Computed values

crystal  space group  case  method  remark  result
cubic Li2AuGa  F-43m, no. 216  at a pressure of 15 GPa  DFT (PBEsol)  -  electronic DOS in a window of about ±0.2 eV centered on the Fermi energy 0.262 states/eV per atom; average Fermi velocity 11.21 10⁵ m/s
orthorhombic Nb2CN  Imm2, no. 44  -  r2SCAN+rVV10  -  electronic DOS in a window of about ±0.2 eV centered on the Fermi energy 0.508 states/eV per atom; average Fermi velocity 3.477 10⁵ m/s
TiWN2  P-6m2  at 4 GPa  LDA+SOC  doubtful: the average over energy may be far from the value at the Fermi level itself, and can even change the other way  electronic DOS in a window of about ±0.2 eV centered on the Fermi energy 0.465 states/eV per atom
tetragonal Sc2MnAlO6  P4/mmm, no. 123  at a pressure of 8 GPa  DFT (PBEsol)  -  electronic DOS in a window of about ±0.2 eV centered on the Fermi energy 0.287 states/eV per atom; spin polarisation in the vicinity of the Fermi level -65.09 %; maximum spin magnetic moment on a single atom 1.817 μB
hexagonal Ni2Sn  P6_3/mmc, no. 194  -  LDA (VWN)  -  electronic DOS in a window of about ±0.2 eV centered on the Fermi energy 0.612 states/eV per atom
tetragonal PdAuAg6  P4/mmm, no. 123  -2.4% (001) biaxial strain  vdW-DF-cx  -  electronic DOS in a window of about ±0.2 eV centered on the Fermi energy 0.203 states/eV per atom
CaGaAl2As  P3m1  -3% uniaxial strain along [0001], other dimensions held  DFT (PBE)  -  electronic DOS in a window of about ±0.2 eV centered on the Fermi energy 0.234 states/eV per atom; E(ε) − E(0) 5.652 meV/atom; uniaxial stress (tension positive) -2.611 GPa
tetragonal Sr2TiNbO6  I4/m, no. 87  +1% axial strain in the [100] direction  r2SCAN meta-GGA  -  electronic DOS in a window of about ±0.2 eV centered on the Fermi energy 0.219 states/eV per atom; E(ε) − E(0) 0.854 meV/atom; uniaxial stress (tension positive) 2.389 GPa